Hf7AlN2 [Fm-3m], using the Ti7AlN2 cell parameters / PET-MAD-S 1.6 (machine-learned potential) / shear modulus (Hill average) 130.0 GPa / Young's modulus (Hill average) 345.6 GPa / elastic constant C11 549.3 GPa / elastic constant C12 232.3 GPa / elastic constant C44 113.8 GPa / Poisson's ratio (Hill average) 0.330
TaZrCN [R-3m] / SevenNet-0 (machine-learned potential) / shear modulus (Hill average) 98.40 GPa / Young's modulus (Hill average) 263.5 GPa / elastic constant C11 397.2 GPa / elastic constant C12 199.0 GPa / elastic constant C13 215.6 GPa / elastic constant C33 400.0 GPa
PdAg2Sn4 [R-3m] / PET-OMat-S (machine-learned potential) / shear modulus (Hill average) 7.58 GPa / Young's modulus (Hill average) 21.76 GPa / elastic constant C11 68.35 GPa / elastic constant C12 58.84 GPa / elastic constant C13 39.46 GPa / elastic constant C33 88.50 GPa
neon (Ne) [Fm-3m] / rVV10 / shear modulus (Hill average) 1.53 GPa / Young's modulus (Hill average) 3.97 GPa / elastic constant C11 4.35 GPa / elastic constant C12 2.73 GPa / elastic constant C44 2.34 GPa
Y3Cu3AlIn2 [Ama2] / MACE-MPA-0 (machine-learned potential) / shear modulus (Hill average) 39.55 GPa / Young's modulus (Hill average) 101.3 GPa / highest zone-centre vibration of the computed cell 225.2 cm⁻¹ / energy relative to the Amm2 order with 67% unlike pairs 4.345 meV/atom / Poisson's ratio (Hill average) 0.281 / longitudinal speed of sound in a polycrystal 4.516 km/s
Sc3Zr3MnSb2 [P-62m] / PET-OMat-S (machine-learned potential) / shear modulus (Hill average) 37.34 GPa / Young's modulus (Hill average) 97.54 GPa / elastic constant C11 137.8 GPa / elastic constant C12 63.87 GPa / elastic constant C13 67.77 GPa / elastic constant C33 93.55 GPa
Pb2ZrO6 [P-3m1] / MACE-MPA-0 (machine-learned potential) / shear modulus (Hill average) 46.88 GPa / Young's modulus (Hill average) 118.9 GPa / elastic constant C11 184.7 GPa / elastic constant C12 73.13 GPa / elastic constant C13 66.27 GPa / elastic constant C33 77.78 GPa
Nb2Co2In [P4/mbm] / SevenNet-0 (machine-learned potential) / shear modulus (Hill average) 33.21 GPa / Young's modulus (Hill average) 93.36 GPa / elastic constant C11 216.1 GPa / elastic constant C12 133.8 GPa / elastic constant C13 147.8 GPa / elastic constant C33 193.3 GPa
Ti2Al2WRu3 [P4mm] / SevenNet-0 (machine-learned potential) / shear modulus (Hill average) 58.26 GPa / Young's modulus (Hill average) 159.3 GPa / elastic constant C11 270.4 GPa / elastic constant C12 166.2 GPa / elastic constant C13 169.9 GPa / elastic constant C33 251.0 GPa
CuIn3P2Te2 [P-4m2] / DFT-r2SCAN / shear modulus (Hill average) 27.38 GPa / Young's modulus (Hill average) 70.92 GPa / elastic constant C11 100.9 GPa / elastic constant C12 25.99 GPa / elastic constant C13 45.86 GPa
TiWMn4 [P-3m1] / MACE-MPA-0 (machine-learned potential) / shear modulus (Hill average) 66.19 GPa / Young's modulus (Hill average) 178.7 GPa / elastic constant C11 294.5 GPa / elastic constant C12 154.2 GPa / elastic constant C13 149.6 GPa / elastic constant C33 293.4 GPa
CdInSbTe [R3m] / SevenNet-0+D3(BJ) (machine-learned potential) / shear modulus (Hill average) 8.66 GPa / Young's modulus (Hill average) 24.23 GPa / elastic constant C11 52.80 GPa / elastic constant C12 33.54 GPa / elastic constant C13 33.13 GPa / elastic constant C33 57.33 GPa
Ti3Ni4 [I4/mmm] / EAM (force field) (remark: doubtful: it relaxed to a cell whose proportions differ from the given one's by over 8%) / shear modulus (Hill average) 39.78 GPa / Young's modulus (Hill average) 107.7 GPa / elastic constant C11 137.2 GPa / elastic constant C12 119.4 GPa / elastic constant C13 112.1 GPa / elastic constant C33 139.8 GPa
Na2AuGaF6 [C2/m] / DFT-PBEsol / shear modulus (Hill average) 14.76 GPa / Young's modulus (Hill average) 38.80 GPa / Poisson's ratio (Hill average) 0.314 / longitudinal speed of sound in a polycrystal 3.352 km/s / transverse speed of sound in a polycrystal 1.744 km/s
Li2ZnSi [F-43m] / vdW-DF-cx / shear modulus (Hill average) 46.05 GPa / Young's modulus (Hill average) 106.7 GPa / elastic constant C11 89.93 GPa / elastic constant C12 33.24 GPa / elastic constant C44 63.76 GPa / Poisson's ratio (Hill average) 0.159
Sr2NiAuAl4 [Amm2] / MACE-MPA-0 (machine-learned potential) / shear modulus (Hill average) 34.27 GPa / Young's modulus (Hill average) 85.54 GPa / Poisson's ratio (Hill average) 0.248 / longitudinal speed of sound in a polycrystal 4.487 km/s / transverse speed of sound in a polycrystal 2.597 km/s / elastic Debye temperature 306.2 K
Fe4CoMn3B4 [Amm2] / PET-OMat-S (machine-learned potential) / shear modulus (Hill average) 122.4 GPa / Young's modulus (Hill average) 284.9 GPa / Poisson's ratio (Hill average) 0.164 / longitudinal speed of sound in a polycrystal 6.325 km/s / transverse speed of sound in a polycrystal 4.011 km/s / elastic Debye temperature 633.3 K
CsNaGeF6 [P312] / PET-MAD-S 1.6 (machine-learned potential) / shear modulus (Hill average) 9.97 GPa / Young's modulus (Hill average) 26.49 GPa / elastic constant C11 39.13 GPa / elastic constant C12 22.78 GPa / elastic constant C13 17.57 GPa / elastic constant C33 38.00 GPa
C7H4BrNS [P21] / SevenNet-0+D3(BJ) (machine-learned potential) / shear modulus (Hill average) 3.89 GPa / Young's modulus (Hill average) 10.55 GPa / Poisson's ratio (Hill average) 0.356
Nb3Ni4 [I4/mmm] / MACE-MPA-0 (machine-learned potential) / shear modulus (Hill average) 56.82 GPa / Young's modulus (Hill average) 152.3 GPa / elastic constant C11 182.2 GPa / elastic constant C12 151.4 GPa / elastic constant C13 124.9 GPa / elastic constant C33 279.5 GPa
Mo2WSi3C6 [P3m1] / PET-OMat-S (machine-learned potential) / shear modulus (Hill average) 68.38 GPa / Young's modulus (Hill average) 185.3 GPa / elastic constant C11 317.5 GPa / elastic constant C12 134.7 GPa / elastic constant C13 147.0 GPa / elastic constant C33 458.5 GPa
H4GeNCl3 [R3] / rev-vdW-DF2 / shear modulus (Hill average) 6.89 GPa / Young's modulus (Hill average) 17.16 GPa / elastic constant C11 29.12 GPa / elastic constant C12 13.27 GPa / elastic constant C13 7.58 GPa
Hf6Al2C [Fm-3m] / SevenNet-0 (machine-learned potential) / shear modulus (Hill average) 17.80 GPa / Young's modulus (Hill average) 50.69 GPa / Poisson's ratio (Hill average) 0.424 / longitudinal speed of sound in a polycrystal 3.484 km/s / transverse speed of sound in a polycrystal 1.263 km/s / elastic Debye temperature 160.6 K
vacancy-ordered double perovskite rubidium hexachlorostannate(IV) [Fm-3m], using the Cs2SnCl6 cell parameters / DFT-r2SCAN / shear modulus (Hill average) 4.89 GPa / Young's modulus (Hill average) 11.93 GPa / elastic constant C11 12.36 GPa / elastic constant C12 4.42 GPa / elastic constant C44 5.62 GPa
Ta8Re [I4/mmm] / SevenNet-l3i5 (machine-learned potential) / shear modulus (Hill average) 27.01 GPa / Young's modulus (Hill average) 77.78 GPa / elastic constant C11 258.0 GPa / elastic constant C12 192.8 GPa / elastic constant C13 196.3 GPa / elastic constant C33 258.8 GPa
Fe5Pd [P-3m1] / EAM (force field) / shear modulus (Hill average) 40.51 GPa / Young's modulus (Hill average) 109.3 GPa / elastic constant C11 204.1 GPa / elastic constant C12 90.78 GPa / elastic constant C13 67.67 GPa / elastic constant C33 224.3 GPa
Zr2Nb4FeAs2 [Amm2] / SevenNet-0 (machine-learned potential) / shear modulus (Hill average) 32.13 GPa / Young's modulus (Hill average) 89.78 GPa / Poisson's ratio (Hill average) 0.397 / longitudinal speed of sound in a polycrystal 4.878 km/s / transverse speed of sound in a polycrystal 2.017 km/s / elastic Debye temperature 260.5 K
Zr3ZnP [Cmcm] / PET-MAD-S 1.6 (machine-learned potential) (remark: doubtful: it relaxed to a cell whose proportions differ from the given one's by over 8%) / shear modulus (Hill average) 50.38 GPa / Young's modulus (Hill average) 132.0 GPa / Poisson's ratio (Hill average) 0.310 / longitudinal speed of sound in a polycrystal 5.462 km/s / transverse speed of sound in a polycrystal 2.866 km/s / elastic Debye temperature 351.4 K
Na2CdSnCl6 [R3] / PET-OMat-S (machine-learned potential) / shear modulus (Hill average) 9.06 GPa / Young's modulus (Hill average) 24.38 GPa / elastic constant C11 37.81 GPa / elastic constant C12 20.72 GPa / elastic constant C13 20.61 GPa / elastic constant C33 36.03 GPa
Sc5CoGa4 [P4/mmm] / SevenNet-0 (machine-learned potential) / shear modulus (Hill average) 15.10 GPa / Young's modulus (Hill average) 42.47 GPa / elastic constant C11 93.77 GPa / elastic constant C12 73.24 GPa / elastic constant C13 70.46 GPa / elastic constant C33 76.03 GPa
VW4Si3 [I4/mcm] / PET-OMAD-S (machine-learned potential) / shear modulus (Hill average) 128.4 GPa / Young's modulus (Hill average) 329.8 GPa / elastic constant C11 450.4 GPa / elastic constant C12 184.6 GPa / elastic constant C13 155.4 GPa / elastic constant C33 402.7 GPa
TiPtPb [F-43m], on the lattice of HfPtPb / PET-OMAD-S (machine-learned potential) / shear modulus (Hill average) 38.44 GPa / Young's modulus (Hill average) 101.6 GPa / elastic constant C11 137.6 GPa / elastic constant C12 73.16 GPa / elastic constant C44 43.25 GPa / Poisson's ratio (Hill average) 0.321